Calculated properties

## ErYAl (Pnma, #62)
r²SCAN results
remark: 4f moments left out
magnetization M: 0.00 μB per atom